First-principles data

At the r2SCAN meta-GGA level, SrZnSb3 [C2/m, no. 12] shows a formation energy per atom of -0.5 eV atom⁻¹.